Calculations on Ru(dmbd)(CO)2(g) + HCl(g) → RuH(dmbd)Cl(CO)2(g) (oxidative addition) (dmbd: 2,3-dimethylbutadiene) with transition-state theory with Eckart tunneling on ωB97M-V//ωB97X-D3(BJ) (remark: this method missed its lab check on rates; part of the path wasn't followed, so the barrier may be higher; one step's saddle wasn't found in DFT; overstated, as the saddle lies below the reactants; may be far slower at low pressure) yield a log10 of the high-pressure-limit rate constant (cm³ molecule⁻¹ s⁻¹) at 100 °C of -10.1, a log10 of the high-pressure-limit rate constant (cm³ molecule⁻¹ s⁻¹) at 200 °C of -10.8, a log10 of the high-pressure-limit rate constant (cm³ molecule⁻¹ s⁻¹) at 300 °C of -11.2 and a log10 of the high-pressure-limit rate constant (cm³ molecule⁻¹ s⁻¹) at 400 °C of -11.5. Calculations on HF adsorbed on fluorinated monoclinic HfO2(001), with 7.6 bridging F per nm² (coverage 0.95 per nm², reacted: split into F (on Hf) and H (on O), 1 F-H bond opened) with ωB97M-V//r2SCAN+rVV10 (remark: not checked against measurements; one of several forms of this termination; the surface is metastable, as it has a lower form) yield a reactive adsorption energy relative to the gas-phase molecule (negative = exothermic) of -1.66 eV. Calculations on the point defect As_Si in beta-silicon nitride with r2SCAN with HSE06 band edges (remark: a further charge may be stable; this method missed its lab check) yield an upper limit of the stable charge-state range of 1 e and a lowest thermodynamically stable charge state of -3 e. Calculations on the point defect Ge_Al in zinc blende aluminum arsenide (energetically preferred configuration in each charge state) with r2SCAN meta-GGA (remark: not checked against measurements) yield an elastic dipole P at charge 0, with Pij = P δij (positive for expansion of the host) of 2.4 eV. With optB88-vdW//rev-vdW-DF2, we obtain for the reaction AlH(CH3)2* → Al(CH3)2* + H* on Al/Ni-terminated NiAl(110) precovered with 8.5 CO per nm² (0.94 nm² cell) (remark: the same calculation in rev-vdW-DF2 missed its lab check on clean surfaces' barriers) an activation barrier relative to the adsorbed reactant of 0.28 eV. With ωB97X-D3(BJ), we obtain for the gas-phase reaction Al(CH3CH(CH3)O)(CH3)2 + Si(OCH3)(OSiH3)3 → Al(OSi(OSiH3)3)(CH3)2 + CH3CH(CH3)OCH3 (second reactant: a molecular model of a methoxy group; surface modeled: silica) a newly formed C–O bond distance in product 2 of 1.41 Å, a Mayer's bond order for the new carbon-oxygen bond in the second-listed product of 0.94 and a Hirshfeld charge of the reaction-site C atom in the second product of -0.04 e. With transition-state theory on optB88-vdW//r2SCAN+rVV10, we obtain for the reaction [C5H13O2Si]* + Hf(NMe2)4 → NMe2* + [C5H13O2Si]Hf(NMe2)3* (Hf(NMe2)4 = tetrakis(dimethylamido)hafnium) at a full inhibitor layer of trimethoxy(propyl)silane (bound by Si(nPr)(OMe)3 + H* → SiC5H13O2* + CH4O; 2.3 per nm²) on hydroxylated m-ZrO2(-111) surface (4.5 bridging OH/nm²) (10 Pa gas pressure, 1.33 nm² cell) (remark: not checked against measurements; from a constrained structure, not a true saddle; the final products' energy is unknown; with estimated vibrations) a lg(r_net / s⁻¹) per site, competing pathways excluded, T = 150 °C of -47.2, a lg(r_net / s⁻¹) per site, competing pathways excluded, T = 250 °C of -39.7 and a lg(r_net / s⁻¹) per site, competing pathways excluded, T = 350 °C of -34.7. With harmonic transition-state theory on optB88-vdW//rev-vdW-DF2, we obtain for loss of a C atom from CCHCHCHC* to the Al/Sc-terminated Al3Sc(111) surface, leaving CHCHCHC* + C* (remark: the same calculation in rev-vdW-DF2 missed its lab check on barriers; an adsorbed atom has sunk below the surface) a log10 of the reverse rate constant in s⁻¹ at 300 °C, per site at unit coverages of -1.3. Calculations on Si(SiH3)3-F + OH⁻ (Si-F cleavage in water, cluster model of halogen-etched Si) (microsolvated by 3 extra waters, 1 mol/L etchant, associative route) with DLPNO-CCSD(T)/CBS//B3LYP-D4 plus ωB97M-V/SMD solvation (remark: this method missed its lab check; rough, as its top isn't a saddle) yield an activation free energy at 25 °C (largest rise from the reactants or any earlier minimum) of 28.2 kJ mol⁻¹ and a common logarithm of the transition-state theory (TST) rate per bond per second in 1 molar etchant at 25 °C of 7.9. Calculations on the point defect Er_Zn in indium gallium zinc oxide (R3m) (ordered model, q = +1, n_def = 1×10²⁰ cm⁻³, without phonon-carrier scattering) with PBEsol (partly with r2SCAN force constants) + T-matrix and Boltzmann transport (remark: the same calculation in r2SCAN missed its lab check on dopants that give free carriers; the defect's scattering is probably a little low; the real, disordered material conducts heat much less well) yield a κL (⊥ c, 300 K) of 18.6 W/m·K and a c-axis lattice thermal conductivity κL at 300 K of 14.6 W/m·K. Calculations on Br loss from SbOBr⁺ to give SbO⁺ in the gas phase with ωB97M-V//ωB97X-D3(BJ) (remark: not checked against measurements) yield a reaction energy for dissociation at 0 K of 1.17 eV. With RPBE on r2SCAN+rVV10 geometries, we obtain for lone nickel adatom on suspended monolayer graphene with a subnanometre one-ring pore (six C atoms removed) whose 6 edge atoms are each capped by one fluorine atom (remark: not checked against measurements; a trap on the path costs more to leave) an activation energy for penetration of the sheet from the site where it lands of 1.29 eV. Calculations on the point defect Mg_Ti in tetragonal strontium titanium oxide (charge -1, spin 1/2, about C1 symmetry, nucleus: Ti with 6 O at 1.87 to 2.08 Å, 1.95 Å from the atom with the most spin) with PBEsol on HSE06 geometries (remark: this charge is never the stable one; some of the distortion may be the host's own) yield an A_iso(⁴⁷Ti) of 3.08 MHz, a ⁴⁷Ti anisotropic hyperfine coupling b (A∥ = a + 2b) of -0.05 MHz, a nuclear quadrupole coupling constant CQ of ⁴⁷Ti of 22.9 MHz and a site spin magnetisation (Voronoi-cell integration) of -0.025 electrons. With ωB97X-D3(BJ), we obtain for the reactant complex of the gas-phase oxidative addition Ir(hfac)(CO) + NH3 → IrH(hfac)(NH2)(CO) (singlet; hfac: hexafluoroacetylacetonate) a N-H internuclear distance for the bond broken in going from reactants to products of 1.02 Å, a Mayer bond order of the reaction's scissile N–H bond of 0.96, an Ir–N distance (bond formed in the reaction) of 2.08 Å, a Mayer bond order for the iridium–nitrogen bond established in the course of the reaction of 0.65, an Ir–H distance (bond formed in the reaction) of 2.57 Å and a Mayer bond order for the iridium–hydrogen bond established in the course of the reaction of 0.00. Calculations on the elementary step CH3CO* + * → CH3* + CO* on Ni(111) with rev-vdW-DF2 (remark: not checked against measurements) yield a ΔrE for separately adsorbed species of -0.69 eV. With ωB97M-V//ωB97X-D3(BJ), we obtain for the IrCl⁻ + CO channel of dissociative attachment to IrCl(CO) in the gas phase (remark: not checked against measurements; a ground state's spin is unsure) a thermochemical reaction threshold ΔE(0 K) of 0.62 eV.